{"compound": "FeSi-type cobalt monosilicide", "method": "r²SCAN", "work of adhesion on sapphire(0001) (r2SCAN) [J/m2]": 0.84}
{"compound": "NiAgBi2", "space_group": "P-3m1", "method": "r²SCAN", "work of adhesion on sapphire(0001) (r2SCAN) [J/m2]": 0.44, "r2SCAN interface energy with α-Al2O3(0001) [J/m2]": 2.08, "wetting ratio W_a/W_c on α-Al₂O₃(0001) from the r2SCAN meta-GGA": 0.35}